Computed values

When melt-quenched amorphous Hf-Sr-O-N (cation ratio Hf:Sr = 66:34, N/(N+O) = 0.14) is calculated with r²SCAN (remark: a learned potential made the glass), the static dielectric constant is 17.492.

When amorphous Hf44Y31Al25 oxide is calculated with r2SCAN+rVV10 (remark: a learned potential made the glass), the harmonic heat capacity (500 K) is 0.429 J/(g K) and the harmonic heat capacity (600 K) is 0.444 J/(g K).

When melt-quenched amorphous SiTiAlOx (Si:Ti:Al = 64:25:11) is calculated with r2SCAN+rVV10 (remark: a learned potential made the glass), the mean Born charge (Al) is 2.81 e, the mean Born charge (O) is -1.79 e, the mean Born charge (Si) is 3.43 e and the mean Born charge (Ti) is 3.94 e.

When a substitutional Hf impurity at the Nb site (Hf_Nb) in melt-quenched amorphous NbO (atomic ratio Nb:O = 28.6:71.4) (mean over sites) is calculated with HSE06 (remark: this method failed its lab check; a learned potential made the glass; the carrier often lies away from the defect), the transition level above valence band (-1/-2) is 4.06 eV and the transition level below conduction band (-1/-2) is 0.25 eV.

We ran r2SCAN+rVV10 on melt-quenched amorphous SnSiWOx (Sn:Si:W = 67:25:8) (remark: a learned potential made the glass) and found that its harmonic heat capacity (500 K) is 0.491 J/(g K) and its harmonic heat capacity (600 K) is 0.512 J/(g K).

We ran r2SCAN+rVV10 on amorphous Sb30P8Te62 (remark: a learned potential made the glass; this method failed its lab check; its conductivities tend to be low) and found that its Allen-Feldman thermal conductivity (600 K) is 0.160 W/(m K).

We ran r2SCAN+rVV10 on melt-quenched amorphous Zn-In-Ga-O (cation ratio Zn:In:Ga = 46:32:22) (remark: a learned potential made the glass; this method failed its lab check; its conductivities tend to be low) and found that its Allen-Feldman thermal conductivity (600 K) is 0.857 W/(m K).

We ran r2SCAN with HSE06's shift on amorphous Hf52Ta27Al21 oxide (remark: a learned potential made the glass) and found that its computed Tauc gap is 5.004 eV and its refractive index at 633 nm is 2.037.

When Mn on In's site in amorphous In2O3 (mean over sites) is calculated with HSE06 (remark: this method missed its lab check; a learned potential made the glass), the vertical level above valence band (charge +2 to +1) is 1.90 eV, the vertical level below conduction band (charge +2 to +1) is 0.22 eV, the vertical level above valence band (charge 0 to +1) is 0.16 eV, the vertical level below conduction band (charge 0 to +1) is 1.97 eV, the vertical level above valence band (charge -1 to 0) is 1.21 eV and the vertical level below conduction band (charge -1 to 0) is 0.91 eV.

When melt-quenched amorphous As–Te (38 at.% As and 62 at.% Te) is calculated with r2SCAN+rVV10 (remark: a learned potential made the glass; this method failed its lab check; its conductivities tend to be low), the Allen-Feldman thermal conductivity (600 K) is 0.139 W/(m K).

We ran r2SCAN+rVV10 on melt-quenched amorphous titanium scandium oxide (Sc/(Ti+Sc) = 0.12) (remark: a learned potential made the glass) and found that its density is 3.91 g/cm³.

We ran HSE06 on As on Si's site in amorphous Hf2Si2O5N2 (remark: this method missed its lab check in oxides; a learned potential made the glass; only 3 of 6 sites gave a value) and found that its standard deviation over sites of the vertical level above valence band (charge -1 to 0) is 0.22 eV.